Crystal; Case; Theory; Remark; Middle-anion height above the mean metal plane at s = 4.47 Å [angstrom]
α-In2Se3-type monolayer of AlGaSe3 (Se-Al-Se-Ga-Se from the bottom); polar form with its fourfold metal at the bottom, uniform polarization reversal at fixed lattice, starting from fourfold metal below and sixfold above, s = path length over all atoms; r²SCAN+rVV10; not checked against measurements; -0.39